Calculations on ScFe4Si2 (space group #58) with PBE yield a total magnetic moment per atom of 0.00 μB per atom.
Calculations on Y2Tc3Os (space group #166) with r2SCAN yield a total magnetic moment per atom of 0.00 μB per atom.
Calculations on SrZn2N2 (space group I41/amd) with r2SCAN yield a mass per unit volume of 5.04 g/cm³, a formation energy ΔEcp relative to the most competing phases of 12 meV per atom and a cohesive energy Ec of 3.28 eV/atom.
With r2SCAN+rVV10, we obtain for LiLa2FeO6 (space group R-3) a total magnetic moment per atom of 0.00 μB per atom.
Calculations on LaAuIn (space group P-62m) with PBE yield a mass per unit volume of 9.64 g/cm³, a formation energy ΔEcp relative to the most competing phases of -47 meV per atom, a cohesive energy Ec of 3.96 eV/atom and an electronic DOS g(EF) of 0.51 per eV per atom.
With r2SCAN, we obtain for CeNiGa2 (space group Cmmm) a volume of 18.8 Å³/atom.
Calculations on CsMnGeTe4 (space group I222) with PBE yield a computed VBM–CBM gap of 0.33 eV.
Calculations on Li3Si (space group #12) with PBE yield a mass per unit volume of 1.23 g/cm³, a formation energy ΔEcp relative to the most competing phases of 98 meV per atom, a cohesive energy Ec of 2.51 eV/atom and an electronic DOS g(EF) of 0.24 per eV per atom.